[GAM] CoCu4In (space group F-43m) (remark: not the ground state; doubtful): heat of formation = 0.1 eV/atom
[AM05] Y6InBiCO (space group F-43m) (remark: doubtful: it includes the strain energy of another functional's geometry): heat of formation = -1.1 eV/atom
[HSE06] BeSiP2 (space group Pna21): heat of formation = -0.4 eV/atom
[LDA] Cd2Zn3O5 (space group R3m) (remark: doubtful: it includes the strain energy of another functional's geometry): heat of formation = -1.5 eV/atom
[PBEsol] ordered SrSe0.25Te0.25S0.5 (space group Cmmm): heat of formation = -2.0 eV/atom
[BEEF-vdW] Co8Al3C (space group P422): heat of formation = 0.1 eV/atom
[MACE-MPA-0 (machine-learned potential)] Na3ScCl6 (space group R-3): heat of formation = -2.0 eV/atom
[r²SCAN] KClF2 (space group P63/mmc): heat of formation = -1.8 eV/atom